Simulation summary

| Crystal | Space group | Functional | Remark | Result |
|---|---|---|---|---|
| La2Zn2AlIn | No. 8 | MACE-MPA-0 (machine-learned potential) | - | Voigt–Reuss–Hill shear modulus 30.42 GPa; VRH-averaged elastic modulus E 76.99 GPa; mixing enthalpy with respect to C2/m LaZnAl and C2/m LaZnIn 3.283 meV atom⁻¹; ν_H 0.265; longitudinal wave speed c_L in a polycrystal 3.923 km s⁻¹; polycrystalline transverse sound velocity 2.217 km s⁻¹ |
| TaW5 | No. 12 | EAM (force field) | - | Voigt–Reuss–Hill shear modulus 139.4 GPa; VRH-averaged elastic modulus E 359.7 GPa; ν_H 0.290; longitudinal wave speed c_L in a polycrystal 5.001 km s⁻¹; polycrystalline transverse sound velocity 2.717 km s⁻¹; Debye temperature from elastic constants 357.2 K |
| CrCdO6I | No. 149 | PET-OMat-S (machine-learned potential) | not the ground state | Voigt–Reuss–Hill shear modulus 46.86 GPa; VRH-averaged elastic modulus E 122.6 GPa; elastic stiffness constant C11 234.5 GPa; elastic stiffness constant C12 101.6 GPa; elastic stiffness constant C13 58.89 GPa; elastic stiffness constant C33 122.2 GPa |
| TaV2Ni6Zn3 | No. 65 | PET-OMat-S (machine-learned potential) | - | Voigt–Reuss–Hill shear modulus 73.48 GPa; VRH-averaged elastic modulus E 193.3 GPa; ω_max(Γ) of the simulation cell 275.2 cm⁻¹; mixing enthalpy with respect to P4/mmm VNi2Zn and P4/mmm TaNi2Zn -8.308 meV atom⁻¹; ν_H 0.316; longitudinal wave speed c_L in a polycrystal 5.418 km s⁻¹ |
| SrAcO2I | No. 107 | PBEsol | - | Voigt–Reuss–Hill shear modulus 17.18 GPa; VRH-averaged elastic modulus E 44.38 GPa; elastic stiffness constant C11 92.09 GPa; elastic stiffness constant C12 27.50 GPa |
| VNiGa | No. 194 | MACE-MPA-0 (machine-learned potential) | - | Voigt–Reuss–Hill shear modulus 63.36 GPa; VRH-averaged elastic modulus E 166.4 GPa; elastic stiffness constant C11 262.0 GPa; elastic stiffness constant C12 115.0 GPa; elastic stiffness constant C13 86.03 GPa; elastic stiffness constant C33 243.2 GPa |
| MgW4Ir5 | No. 123 | PET-OMAD-S (machine-learned potential) | - | Voigt–Reuss–Hill shear modulus 147.0 GPa; VRH-averaged elastic modulus E 371.7 GPa; elastic stiffness constant C11 543.4 GPa; elastic stiffness constant C12 102.2 GPa; elastic stiffness constant C13 183.2 GPa; elastic stiffness constant C33 357.1 GPa |
| Au5Ag4Al | P4/mmm | PET-MAD-S 1.6 (machine-learned potential) | - | Voigt–Reuss–Hill shear modulus 24.99 GPa; VRH-averaged elastic modulus E 69.45 GPa; elastic stiffness constant C11 125.0 GPa; elastic stiffness constant C12 89.49 GPa; elastic stiffness constant C13 97.84 GPa; elastic stiffness constant C33 124.7 GPa |
| FrLiHgS2 | No. 119 | PET-MAD-S 1.6 (machine-learned potential) | - | Voigt–Reuss–Hill shear modulus 17.41 GPa; VRH-averaged elastic modulus E 43.10 GPa; elastic stiffness constant C11 57.95 GPa; elastic stiffness constant C12 9.03 GPa; elastic stiffness constant C13 15.49 GPa; elastic stiffness constant C33 50.55 GPa |
| Ba3In2Ge4 | No. 12 | PET-OMat-S (machine-learned potential) | - | Voigt–Reuss–Hill shear modulus 21.66 GPa; VRH-averaged elastic modulus E 54.23 GPa; ν_H 0.252; longitudinal wave speed c_L in a polycrystal 3.386 km s⁻¹; polycrystalline transverse sound velocity 1.951 km s⁻¹; Debye temperature from elastic constants 207.1 K |
| ScTiIr | Pnma | MACE-MPA-0 (machine-learned potential) | - | Voigt–Reuss–Hill shear modulus 40.38 GPa; VRH-averaged elastic modulus E 109.6 GPa; ν_H 0.357; longitudinal wave speed c_L in a polycrystal 4.581 km s⁻¹; polycrystalline transverse sound velocity 2.159 km s⁻¹; Debye temperature from elastic constants 274.9 K |
| Fe2AlCd11 | No. 8 | MACE-MPA-0 (machine-learned potential) | - | Voigt–Reuss–Hill shear modulus 16.46 GPa; VRH-averaged elastic modulus E 44.66 GPa; ω_max(Γ) of the simulation cell 280.4 cm⁻¹; mixing enthalpy with respect to Cmcm FeAl6 and Cmcm FeCd6 34.51 meV atom⁻¹; ν_H 0.357; longitudinal wave speed c_L in a polycrystal 3.058 km s⁻¹ |